| compound | system | theory | remark | E_elec(products) − E_elec(reactants) [eV] | thermodynamic driving force as ΔG of reaction at 200 °C, each gas at 1 bar [eV] | thermodynamic driving force as ΔG of reaction at 300 °C, each gas at 1 bar [eV] | thermodynamic driving force as ΔG of reaction at 400 °C, each gas at 1 bar [eV] |
|---|---|---|---|---|---|---|---|
| reaction Mo(PF3)6(g) + 12 (CH3)3CNH2(g) → Mo(s) + 12 CH3C(CH2)CH3(g) + 6 N2(g) + 6 PH3(g) + 18 HF(g) | - | r²SCAN+rVV10//rev-vdW-DF2 | this method missed its lab check, putting depositions too far uphill | 33.93 | 8.82 | 4.36 | -0.12 |
| reaction Ru(CH2CHCHCH2)(PhEt)(g) → Ru(s) + PhEt(g) + CH2CHCHCH2(g) | PhEt: ethylbenzene | optB88-vdW//rev-vdW-DF2 | this method missed its lab check, putting depositions too far uphill | -0.91 | -1.88 | -2.07 | -2.26 |